First-principles data

K3La2TbS6 in No. 12 was studied in r²SCAN, where its aggregate compressional wave velocity V_P equals 4.565 km/s, its transverse sound velocity v_t of the polycrystalline aggregate equals 2.657 km/s and its Debye temperature derived from elastic moduli equals 288.5 K.